With r2SCAN, we obtain for an O atom (bonded to 3 In; 3.25 Å from the defect) at an O vacancy (charge 0; the missing O was bonded to 3 In; nearest metals In at 1.8 Å, In at 1.9 Å, In at 2.4 Å, Zn at 3.0 Å and In at 3.8 Å) in amorphous In-Zn oxide (In:Zn = 5:1) (remark: not checked against measurements; a learned potential made the glass; with the core hole its sign may differ) an initial-state ΔBE(O 1s) vs. the O mean in the defect-free film of -0.53 eV and a ΔEB(O 1s, initial state) with respect to the same site in the defect-free cell of 0.00 eV.
With r2SCAN, we obtain for an O atom (bonded to 3 In; to 3 In and 1 Zn without the defect; 3.07 Å from the defect) at an O vacancy holding two H (charge 0; as two H on metals; the missing O was bonded to 2 In and 2 Zn; nearest metals Zn at 2.1 Å, In at 2.3 Å, In at 2.5 Å, In at 3.0 Å and Zn at 3.3 Å) in amorphous ternary oxide containing indium and zinc in a mole ratio of 2 to 1 (remark: not checked against measurements; a learned potential made the glass; includes a lasting rearrangement of the glass; with the core hole its sign may differ) an initial-state ΔBE(O 1s) vs. the O mean in the defect-free film of -0.48 eV and a ΔEB(O 1s, initial state) with respect to the same site in the defect-free cell of -0.55 eV.
With r2SCAN, we obtain for an O atom (bonded to 2 In and 2 Zn; 2.90 Å from the defect) at an O vacancy holding one H (charge -1; as H on metal; the missing O was bonded to 1 In and 3 Zn; nearest metals In at 1.5 Å, Zn at 1.8 Å, Zn at 1.9 Å, Zn at 2.2 Å and In at 3.3 Å) in amorphous In-Zn oxide (In:Zn = 1:3) (remark: not checked against measurements; a learned potential made the glass; it may ionize in a larger cell; metals trap two of the electrons, and in HSE06 such forms are almost never as stable as charge +1; without the cell's charged background, about 0.2 eV higher per unit of positive charge; with the core hole its sign may differ) an initial-state ΔBE(O 1s) vs. the O mean in the defect-free film of 0.15 eV and a ΔEB(O 1s, initial state) with respect to the same site in the defect-free cell of -0.03 eV.
With r2SCAN, we obtain for an O atom (bonded to 1 In and 3 Zn; 3.44 Å from the defect) at an O vacancy (charge 0; the missing O was bonded to 4 Zn; nearest metals Zn at 1.6 Å, Zn at 1.9 Å, Zn at 1.9 Å, Zn at 3.0 Å and In at 3.6 Å) in amorphous In-Ga-Zn-O (In:Ga:Zn = 1:1:4) (remark: not checked against measurements; a learned potential made the glass; with the core hole its sign may differ) an initial-state ΔBE(O 1s) vs. the O mean in the defect-free film of -0.12 eV and a ΔEB(O 1s, initial state) with respect to the same site in the defect-free cell of -0.26 eV.
With r2SCAN, we obtain for an O atom (bonded to 1 Ga and 2 Zn; 3.57 Å from the defect) at interstitial H (charge +1; as a hydroxyl; nearest metals Zn at 2.4 Å, Ga at 2.4 Å, Zn at 2.4 Å, Ga at 2.6 Å and Zn at 3.0 Å) in amorphous ternary oxide containing gallium and zinc in a mole ratio of 1 to 1 (remark: not checked against measurements; a learned potential made the glass; without the cell's charged background, about 0.2 eV higher per unit of positive charge; with the core hole its sign may differ) an initial-state ΔBE(O 1s) vs. the O mean in the defect-free film of -0.30 eV and a ΔEB(O 1s, initial state) with respect to the same site in the defect-free cell of 0.43 eV.
With r2SCAN, we obtain for an O atom (bonded to 2 Ga and 1 Zn; 2.67 Å from the defect) at an O vacancy holding two H (charge +2; as one H on metal and a hydroxyl; the missing O was bonded to 2 Ga and 1 Zn; nearest metals Ga at 1.8 Å, Ga at 1.9 Å, Zn at 3.2 Å, Ga at 3.4 Å and Ga at 3.5 Å) in amorphous ternary oxide containing gallium and zinc in a mole ratio of 2 to 1 (remark: not checked against measurements; a learned potential made the glass; without the cell's charged background, about 0.2 eV higher per unit of positive charge; with the core hole its sign may differ) an initial-state ΔBE(O 1s) vs. the O mean in the defect-free film of 0.23 eV and a ΔEB(O 1s, initial state) with respect to the same site in the defect-free cell of 0.40 eV.
Calculations on an O atom (bonded to 1 In and 3 Zn; 3.85 Å from the defect) at an O vacancy with one H 3.4 Å away (charge -1; as H on metal; the missing O was bonded to 3 In and 1 Ga; the metals nearest to the vacant site are Ga at 1.5 Å, Zn at 1.9 Å, Ga at 2.2 Å, Zn at 3.2 Å and Ga at 3.3 Å) in InGaZnO4 in the amorphous phase with r2SCAN (remark: not checked against measurements; a learned potential made the glass; metals trap two of the electrons, and in HSE06 such forms are almost never as stable as charge +1; without the cell's charged background, about 0.2 eV higher per unit of positive charge; with the core hole its sign may differ) yield an initial-state ΔBE(O 1s) vs. the O mean in the defect-free film of 0.12 eV and a ΔEB(O 1s, initial state) with respect to the same site in the defect-free cell of 0.10 eV.
With r2SCAN, we obtain for an O atom (bonded to 2 In and 2 Zn; 3.34 Å from the defect) at an O vacancy with one H 3.0 Å away (charge -1; as H on metal; the missing O was bonded to 1 Ga and 2 Zn; the metals nearest to the vacant site are Ga at 1.6 Å, Zn at 1.7 Å, Zn at 2.0 Å, Zn at 3.0 Å and Zn at 3.2 Å) in amorphous In-Ga-Zn oxide (In:Ga:Zn = 5:1:3) (remark: not checked against measurements; a learned potential made the glass; it may ionize in a larger cell; metals trap two of the electrons, and in HSE06 such forms are almost never as stable as charge +1; without the cell's charged background, about 0.2 eV higher per unit of positive charge; with the core hole its sign may differ) an initial-state ΔBE(O 1s) vs. the O mean in the defect-free film of -0.12 eV and a ΔEB(O 1s, initial state) with respect to the same site in the defect-free cell of -0.14 eV.
Calculations on an O atom (bonded to 3 In; 2.69 Å from the defect) at an O vacancy holding one H (charge -1; as H on metal; the missing O was bonded to 2 In and 2 Ga; nearest metals In at 1.9 Å, Ga at 2.1 Å, In at 2.2 Å, Ga at 2.3 Å and Ga at 3.4 Å) in amorphous In-Ga oxide (In:Ga = 2:1) with r2SCAN (remark: not checked against measurements; a learned potential made the glass; it may ionize in a larger cell; metals trap two of the electrons, and in HSE06 such forms are almost never as stable as charge +1; includes a lasting rearrangement of the glass; without the cell's charged background, about 0.2 eV higher per unit of positive charge; with the core hole its sign may differ) yield an initial-state ΔBE(O 1s) vs. the O mean in the defect-free film of -0.48 eV and a ΔEB(O 1s, initial state) with respect to the same site in the defect-free cell of 0.18 eV.
Calculations on an O atom (bonded to 1 In and 3 Zn; 3.92 Å from the defect) at interstitial H (charge -1; as a hydroxyl; nearest metals Zn at 2.4 Å, In at 2.5 Å, Zn at 2.6 Å, Zn at 3.0 Å and In at 3.0 Å) in amorphous In-Ga-Zn-O (In:Ga:Zn = 2:1:2) with r2SCAN (remark: not checked against measurements; a learned potential made the glass; it may ionize in a larger cell; metals trap two of the electrons, and in HSE06 such forms are almost never as stable as charge +1; includes a lasting rearrangement of the glass; without the cell's charged background, about 0.2 eV higher per unit of positive charge; with the core hole its sign may differ) yield an initial-state ΔBE(O 1s) vs. the O mean in the defect-free film of 0.42 eV and a ΔEB(O 1s, initial state) with respect to the same site in the defect-free cell of 0.00 eV.
With r2SCAN, we obtain for an O atom (bonded to 2 Ga and 2 Zn; 3.40 Å from the defect) at an O vacancy holding two H (charge +2; as one H on metal and a hydroxyl; the missing O was bonded to 2 Ga and 2 Zn; nearest metals Zn at 1.5 Å, Ga at 1.9 Å, Zn at 2.2 Å, Ga at 2.3 Å and Ga at 3.3 Å) in amorphous In-Ga-Zn oxide (In:Ga:Zn = 1:3:2) (remark: not checked against measurements; a learned potential made the glass; without the cell's charged background, about 0.2 eV higher per unit of positive charge; with the core hole its sign may differ) an initial-state ΔBE(O 1s) vs. the O mean in the defect-free film of 0.30 eV and a ΔEB(O 1s, initial state) with respect to the same site in the defect-free cell of -0.11 eV.
Calculations on an O atom (bonded to 1 In and 2 Ga; 3.58 Å from the defect) at interstitial H (charge -1; as a hydroxyl; nearest metals Ga at 2.5 Å, In at 2.6 Å, Ga at 2.8 Å, In at 2.9 Å and Ga at 2.9 Å) in amorphous ternary oxide containing indium and gallium in a mole ratio of 1 to 2 with r2SCAN (remark: not checked against measurements; a learned potential made the glass; metals trap two of the electrons, and in HSE06 such forms are almost never as stable as charge +1; includes a lasting rearrangement of the glass; without the cell's charged background, about 0.2 eV higher per unit of positive charge; with the core hole its sign may differ) yield an initial-state ΔBE(O 1s) vs. the O mean in the defect-free film of 0.29 eV and a ΔEB(O 1s, initial state) with respect to the same site in the defect-free cell of 0.28 eV.
With r2SCAN, we obtain for an O atom (of a hydroxyl; neighbours Zn at 2.01 Å (which has 5 O), In at 2.16 Å (6 O); H at 0.971 Å; 0.97 Å from the defect) at interstitial H (charge -1; as a hydroxyl; nearest metals Zn at 2.2 Å, In at 2.5 Å, Zn at 2.5 Å, Zn at 2.6 Å and Zn at 2.7 Å) in amorphous In-Zn oxide (In:Zn = 1:2) (remark: not checked against measurements; a learned potential made the glass; it may ionize in a larger cell; metals trap two of the electrons, and in HSE06 such forms are almost never as stable as charge +1; includes a lasting rearrangement of the glass; without the cell's charged background, about 0.2 eV higher per unit of positive charge; with the core hole its sign may differ) an initial-state ΔBE(O 1s) vs. the O mean in the defect-free film of 0.08 eV and a ΔEB(O 1s, initial state) with respect to the same site in the defect-free cell of -0.21 eV.
With r2SCAN, we obtain for an O atom (bonded to 1 In, 1 Ga and 2 Zn; 2.54 Å from the defect) at an O vacancy holding one H (charge -1; as H on metal; the missing O was bonded to 1 In, 1 Ga and 1 Zn; nearest metals Ga at 1.8 Å, Zn at 2.1 Å, In at 2.6 Å, Zn at 3.0 Å and Ga at 3.2 Å) in amorphous In-Ga-Zn-O (In:Ga:Zn = 1:2:1) (remark: not checked against measurements; a learned potential made the glass; it may ionize in a larger cell; metals trap two of the electrons, and in HSE06 such forms are almost never as stable as charge +1; without the cell's charged background, about 0.2 eV higher per unit of positive charge; with the core hole its sign may differ) an initial-state ΔBE(O 1s) vs. the O mean in the defect-free film of 0.02 eV and a ΔEB(O 1s, initial state) with respect to the same site in the defect-free cell of -0.15 eV.
Calculations on an O atom (bonded to 1 Ga and 3 Zn; 3.51 Å from the defect) at interstitial H (charge +1; as a hydroxyl; nearest metals Ga at 2.4 Å, Zn at 2.4 Å, Zn at 2.5 Å, Ga at 2.6 Å and Zn at 2.7 Å) in amorphous ternary oxide containing gallium and zinc in a mole ratio of 1 to 5 with r2SCAN (remark: not checked against measurements; a learned potential made the glass; without the cell's charged background, about 0.2 eV higher per unit of positive charge; with the core hole its sign may differ) yield an initial-state ΔBE(O 1s) vs. the O mean in the defect-free film of 0.74 eV and a ΔEB(O 1s, initial state) with respect to the same site in the defect-free cell of 0.12 eV.
Calculations on an O atom (bonded to 2 Ga and 1 Zn; 3.38 Å from the defect) at an O vacancy holding two H (charge +2; as one H on metal and a hydroxyl; the missing O was bonded to 1 Ga and 3 Zn; nearest metals Zn at 1.7 Å, Zn at 2.0 Å, Zn at 2.9 Å, Ga at 3.0 Å and Zn at 3.1 Å) in amorphous ternary oxide containing gallium and zinc in a mole ratio of 1 to 2 with r2SCAN (remark: not checked against measurements; a learned potential made the glass; includes a lasting rearrangement of the glass; without the cell's charged background, about 0.2 eV higher per unit of positive charge; with the core hole its sign may differ) yield an initial-state ΔBE(O 1s) vs. the O mean in the defect-free film of -0.09 eV and a ΔEB(O 1s, initial state) with respect to the same site in the defect-free cell of -0.19 eV.
With r2SCAN, we obtain for an O atom (bonded to 3 Ga; 3.06 Å from the defect) at interstitial H (charge +1; as a hydroxyl; nearest metals Ga at 2.3 Å, Ga at 2.5 Å, In at 2.8 Å, Ga at 2.8 Å and In at 3.3 Å) in amorphous ternary oxide containing indium and gallium in a mole ratio of 1 to 5 (remark: not checked against measurements; a learned potential made the glass; includes a lasting rearrangement of the glass; without the cell's charged background, about 0.2 eV higher per unit of positive charge; with the core hole its sign may differ) an initial-state ΔBE(O 1s) vs. the O mean in the defect-free film of 0.01 eV and a ΔEB(O 1s, initial state) with respect to the same site in the defect-free cell of -0.01 eV.
Calculations on an O atom (of a hydroxyl; neighbours Zn at 2.01 Å (which has 4 O), Zn at 2.01 Å (4 O), Ga at 2.03 Å (5 O); H at 0.997 Å; 1.0 Å from the defect) at interstitial H (charge +1; as a hydroxyl; nearest metals Zn at 2.3 Å, Zn at 2.4 Å, Ga at 2.5 Å, Zn at 2.6 Å and Ga at 2.7 Å) in amorphous In-Ga-Zn-O (In:Ga:Zn = 1:3:6) with r2SCAN (remark: not checked against measurements; a learned potential made the glass; without the cell's charged background, about 0.2 eV higher per unit of positive charge; with the core hole its sign may differ) yield an initial-state ΔBE(O 1s) vs. the O mean in the defect-free film of 0.40 eV and a ΔEB(O 1s, initial state) with respect to the same site in the defect-free cell of 0.91 eV.
With r2SCAN, we obtain for an O atom (bonded to 4 Zn; 3.53 Å from the defect) at an O vacancy (charge +2; the missing O was bonded to 4 Zn; nearest metals Zn at 1.9 Å, Zn at 2.2 Å, Zn at 2.5 Å, Zn at 2.5 Å and Zn at 3.3 Å) in amorphous ternary oxide containing indium and zinc in a mole ratio of 1 to 5 (remark: not checked against measurements; a learned potential made the glass; without the cell's charged background, about 0.2 eV higher per unit of positive charge; with the core hole its sign may differ) an initial-state ΔBE(O 1s) vs. the O mean in the defect-free film of 0.47 eV and a ΔEB(O 1s, initial state) with respect to the same site in the defect-free cell of 0.13 eV.
Calculations on an O atom (bonded to 2 In and 1 Ga; 3.23 Å from the defect) at an O vacancy (charge +2; the missing O was bonded to 3 Ga; nearest metals Ga at 2.2 Å, Ga at 2.2 Å, Ga at 2.8 Å, Ga at 2.9 Å and Ga at 3.5 Å) in amorphous In-Ga oxide (In:Ga = 1:1) with r2SCAN (remark: not checked against measurements; a learned potential made the glass; without the cell's charged background, about 0.2 eV higher per unit of positive charge; with the core hole its sign may differ) yield an initial-state ΔBE(O 1s) vs. the O mean in the defect-free film of 0.32 eV and a ΔEB(O 1s, initial state) with respect to the same site in the defect-free cell of 0.07 eV.
With r2SCAN, we obtain for an O atom (bonded to 2 Ga and 1 Zn; 3.18 Å from the defect) at an O vacancy holding one H (charge +1; as H on metal; the missing O was bonded to 2 Ga and 1 Zn; nearest metals Ga at 1.7 Å, Zn at 2.1 Å, Ga at 2.4 Å, Zn at 3.5 Å and Zn at 3.6 Å) in amorphous In-Ga-Zn-O (In:Ga:Zn = 1:1:2) (remark: not checked against measurements; a learned potential made the glass; without the cell's charged background, about 0.2 eV higher per unit of positive charge; with the core hole its sign may differ) an initial-state ΔBE(O 1s) vs. the O mean in the defect-free film of 0.35 eV and a ΔEB(O 1s, initial state) with respect to the same site in the defect-free cell of 0.03 eV.
With r2SCAN, we obtain for an O atom (bonded to 3 In and 1 Ga; 3.14 Å from the defect) at an O vacancy holding one H (charge -1; as H on metal; the missing O was bonded to 4 In; nearest metals In at 2.2 Å, In at 2.3 Å, In at 2.5 Å, In at 2.6 Å and Ga at 3.5 Å) in amorphous In-Ga-Zn oxide (In:Ga:Zn = 3:1:1) (remark: not checked against measurements; a learned potential made the glass; it may ionize in a larger cell; metals trap two of the electrons, and in HSE06 such forms are almost never as stable as charge +1; without the cell's charged background, about 0.2 eV higher per unit of positive charge; with the core hole its sign may differ) an initial-state ΔBE(O 1s) vs. the O mean in the defect-free film of 0.18 eV and a ΔEB(O 1s, initial state) with respect to the same site in the defect-free cell of 0.03 eV.
With r2SCAN, we obtain for an O atom (neighbours In at 2.10 Å (which has 5 O), In at 2.11 Å (6 O), In at 2.11 Å (5 O); 3.02 Å from the defect) at an O vacancy holding one H (charge -1; as H on metal; the missing O was bonded to 2 In and 1 Ga; nearest metals In at 1.9 Å, In at 2.1 Å, Ga at 2.4 Å, Ga at 3.3 Å and Ga at 3.4 Å) in amorphous In-Ga-Zn-O (In:Ga:Zn = 3:2:1) (remark: not checked against measurements; a learned potential made the glass; it may ionize in a larger cell; metals trap two of the electrons, and in HSE06 such forms are almost never as stable as charge +1; without the cell's charged background, about 0.2 eV higher per unit of positive charge; with the core hole its sign may differ) an initial-state ΔBE(O 1s) vs. the O mean in the defect-free film of -0.88 eV and a ΔEB(O 1s, initial state) with respect to the same site in the defect-free cell of -1.02 eV.
With r2SCAN, we obtain for an O atom (bonded to 4 In; 3.57 Å from the defect) at interstitial H (charge -1; as H on metal; nearest metals In at 1.8 Å, Ga at 2.1 Å, In at 2.7 Å, In at 2.9 Å and In at 3.3 Å) in amorphous ternary oxide containing indium and gallium in a mole ratio of 3 to 1 (remark: not checked against measurements; a learned potential made the glass; usually not the lowest form at this charge; without the cell's charged background, about 0.2 eV higher per unit of positive charge; with the core hole its sign may differ) an initial-state ΔBE(O 1s) vs. the O mean in the defect-free film of 0.31 eV and a ΔEB(O 1s, initial state) with respect to the same site in the defect-free cell of 0.04 eV.